Simulation summary

ordered Sn₀.₅Ge₀.₂₅Si₀.₂₅ (#156), uniaxial strain ∥ [0001]: +1%; LDA; density of states within about 0.2 eV of the Fermi level 0.231 states/eV per atom; uniaxial stress, positive in tension 1.029 GPa